Computed values

We ran DFT (PBEsol) on substitutional cadmium on the platinum site (CdPt) in L12 PtFe3 in Pm-3m (site fraction 1/8) and found that its substitution energy is 1.4 eV. We ran DFT (PBEsol) on substitutional germanium on the arsenic site (GeAs) (next to 4 Ga) in Ga5In3As8 in Fmm2 (site fraction 1/16) and found that its substitution energy is 1.0 eV. We ran DFT (PBEsol) on Hg substituting for Al (site 8 of 15) in Co4Al13 in Pnnm (1 in 78) and found that its substitution energy is 1.0 eV. When In substituting for Ge in Zn2GeSiN4 in I-4 (1 in 4) is calculated with r2SCAN meta-GGA, the substitution energy is 3.0 eV. When Sn substituting for Ge in Y5Ge3 in P63/mcm (1 in 12) is calculated with SevenNet-l3i5 (machine-learned potential), the substitution energy is 0.3 eV. When substitutional tantalum on the zirconium site (TaZr) in ZrSiC2 in P3m1 (site fraction 1/9) is calculated with DFT (PBEsol) (remark: doubtful), the substitution energy is 0.4 eV. We ran MS-B86bl on substitutional cadmium on the gallium site (CdGa) in rock-salt gallium(II) telluride (site fraction 1/16) (remark: doubtful: it includes the strain energy of another functional's geometry) and found that its substitution energy is -0.1 eV. We ran r2SCAN meta-GGA on substitutional manganese on the titanium site (MnTi) in IrTiSi in P31m (site fraction 1/9) and found that its substitution energy is 1.3 eV.